First-principles data

Q: What does harmonic transition-state theory on RPBE//rev-vdW-DF2 give for the reaction Ru(hfac)* + O* → Ru* + CF3C(O)2CHC(CF3)O* on Ru(0001) (hfac: hexafluoroacetylacetonate) (remark: the saddle is only one stage's, and another may be higher; the barrier may be far too high, as the path may not begin at the reactant's lowest pose; DFT didn't follow the whole path)?
A: The log10 of the forward rate constant in s⁻¹ (200 °C, per site at unit coverages) is -2.2, the log10 of the forward rate constant in s⁻¹ (300 °C, per site at unit coverages) is 0.4, the log10 of the forward rate constant in s⁻¹ (400 °C, per site at unit coverages) is 2.3 and the log10 of the backward rate constant in s⁻¹ (300 °C, per site at unit coverages) is 7.4.

Task: estimate the harmonic transition-state theory on rev-vdW-DF2 result for the reaction RhCl(PF3)2* → RhCl(PF3)* + PF3* on Rh(211) precovered with 7.9 O per nm² (1.78 nm² cell) (remark: this method missed its lab check on clean surfaces' barriers; the surface itself rearranges; the layer rearranges into a higher form than its reference, and a lower one may exist; it may split as it lands; the barrier may be far too high, as the path may not begin at the reactant's lowest pose; may be too fast, as any rise to the separated fragments isn't counted).
Answer: log10 of the forward rate constant in s⁻¹ (200 °C) 7.7, log10 of the forward rate constant in s⁻¹ (300 °C) 8.5 and log10 of the forward rate constant in s⁻¹ (400 °C) 9.0

Task: estimate the harmonic transition-state theory on rev-vdW-DF2 result for the reaction HI* → H* + I* on Ir(111) precovered with 7.8 Cl per nm² (1.03 nm² cell) (remark: this method missed its lab check on clean surfaces' barriers; the layer rearranges into a higher form than its reference, and a lower one may exist; the search may have missed a lower arrangement of the layer).
Answer: log10 of the forward rate constant in s⁻¹ (200 °C) 10.9, log10 of the forward rate constant in s⁻¹ (300 °C) 11.3, log10 of the forward rate constant in s⁻¹ (400 °C) 11.5 and log10 of the backward rate constant in s⁻¹ (300 °C, per site at unit coverages) 4.9

Task: estimate the harmonic transition-state theory on RPBE//rev-vdW-DF2 result for H2_ads → 2 H_ads on Mo(110) (CH2CHCHCH2 precoverage = 1.8 nm⁻²) (1.12 nm² cell) (remark: the layer has a lower arrangement that the search missed).
Answer: log10 of the forward rate constant in s⁻¹ (200 °C) 12.3, log10 of the forward rate constant in s⁻¹ (300 °C) 12.5, log10 of the forward rate constant in s⁻¹ (400 °C) 12.6, log10 of the backward rate constant in s⁻¹ (300 °C, per site at unit coverages) 4.1 and log10 of the reaction probability per collision from the gas (300 °C, if the layer doesn't block it) -0.5

Task: estimate the harmonic transition-state theory on optB88-vdW//rev-vdW-DF2 result for RuH2(PF3)4(ads) → RuH(PF3)4(ads) + H(ads) on Al-terminated RuAl(100), C2H5-precovered at 4.3 nm⁻² (1.61 nm² cell) (remark: the same calculation in rev-vdW-DF2 missed its lab check on clean surfaces' barriers; an adsorbed state may be short-lived; only a state on top of the layer, and a chemisorbed one may have been missed; the program warned about an electronic state; may be too fast, as any rise to the separated fragments isn't counted).
Answer: log10 of the forward rate constant in s⁻¹ (200 °C) 0.9, log10 of the forward rate constant in s⁻¹ (300 °C) 3.0 and log10 of the forward rate constant in s⁻¹ (400 °C) 4.4

Q: What does harmonic transition-state theory on RPBE//rev-vdW-DF2 give for the reaction SiFI3* → SiFI2* + I* on Co/Si-terminated CoSi2(110) (remark: the reactant is unbound in this method, so this means little)?
A: The log10 of the forward rate constant in s⁻¹ (200 °C) is 10.5, the log10 of the forward rate constant in s⁻¹ (300 °C) is 11.0 and the log10 of the forward rate constant in s⁻¹ (400 °C) is 11.3.

Task: estimate the harmonic transition-state theory on RPBE//rev-vdW-DF2 result for the reaction Hf(NH2)Cp2Cl* → HfCp2(NH)Cl* + H* on Hf/N-terminated HfN(100).
Answer: log10 of the forward rate constant in s⁻¹ (200 °C) 0.1, log10 of the forward rate constant in s⁻¹ (300 °C) 2.3, log10 of the forward rate constant in s⁻¹ (400 °C) 3.9 and log10 of the backward rate constant in s⁻¹ (300 °C, per site at unit coverages) -2.3

Task: estimate the harmonic transition-state theory on RPBE//rev-vdW-DF2 result for Cl transfer to the surface (SiH3Cl* → SiH3* + Cl*) on the Si-terminated (112) slab of tetragonal MoSi2 with a preadsorbed Br layer of 6.5 atoms nm⁻² (1.24 nm² cell) (remark: the surface itself rearranges; the layer has a lower arrangement that the search missed; the barrier may be too high, as the path starts above the reactants' lowest state; the layer rearranges into a higher form than its reference, and a lower one may exist; the reactant is unbound in this method, so this means little).
Answer: log10 of the forward rate constant in s⁻¹ (200 °C) -17.2, log10 of the forward rate constant in s⁻¹ (300 °C) -12.1 and log10 of the forward rate constant in s⁻¹ (400 °C) -8.6

Q: What does harmonic transition-state theory on RPBE//rev-vdW-DF2 give for the reaction NiCp(NO)* → Ni(Cp)* + NO* on Ni/Si-terminated NiSi(111) precovered with 5.2 CH3 per nm² (1.16 nm² cell) (remark: the layer rearranges into a higher form than its reference, and a lower one may exist; an adsorbed state may be short-lived; may be too fast, as any rise to the separated fragments isn't counted; the reactant is unbound in this method, so this means little)?
A: The log10 of the forward rate constant in s⁻¹ (200 °C) is 9.7, the log10 of the forward rate constant in s⁻¹ (300 °C) is 10.2 and the log10 of the forward rate constant in s⁻¹ (400 °C) is 10.5.

Task: estimate the harmonic transition-state theory on rev-vdW-DF2 result for the reaction TiCl(a) → Ti(a) + Cl(a) on Ti5Si3(0001) with a mixed Si/Ti termination (remark: this method missed its lab check on barriers).
Answer: log10 of the forward rate constant in s⁻¹ (200 °C) 7.8, log10 of the forward rate constant in s⁻¹ (300 °C) 8.6 and log10 of the forward rate constant in s⁻¹ (400 °C) 9.2